First-principles data

1. ligand-exchange pathway from WBr₅ + Al(CH₃)₃ to W(CH₃)Br₄ + Al(CH₃)₂Br in the gas phase: PW6B95-D3(BJ)//ωB97X-D3(BJ) (ωB97X-V for some structures) (remark: not checked against measurements; part of the path wasn't followed, so the barrier may be higher; strong spin-orbit coupling is left out) transition-state enthalpy at 298 K (relative to the separated reactants, doublet path) -41.5 kJ/mol